| Formula | Symmetry | Method | Result |
|---|---|---|---|
| FeOCl·2H₂O | Cmc2₁ | r2SCAN+rVV10 | magnetic moment 0.00 μB/atom |
| CdAg₅Mg₄ | P4/mmm | DFT (r2SCAN) | E_form -0.19 eV per atom |